| Formula | System | Functional | Remark | Result |
|---|---|---|---|---|
| an O vacancy with added H near the interface of amorphous HfO2 on amorphous Al2O3 | 5.5 Å into the amorphous HfO2 from interface 1 | TASK | one site in one model; a metastable level in HSE06; the passivant doesn't stay bonded at the defect; includes a wider rearrangement of the stack; an unsure charge correction; its depth differs with its charge; the same calculation in HSE06 missed its lab check | thermodynamic charge-state transition energy (+3/+2) measured from the valence band top of amorphous HfO2 4.16 eV |
| O vacancy with added N near the amorphous HfO2/amorphous SiO2 interface | 1.5 Å from interface 1 on the amorphous SiO2 side | TASK | one site in one model; a metastable level in HSE06; the same calculation in HSE06 missed its lab check | thermodynamic charge-state transition energy (+1/0) measured from the valence band top of amorphous HfO2 1.22 eV; thermodynamic charge-state transition energy (0/-1) measured from the valence band top of amorphous HfO2 0.91 eV |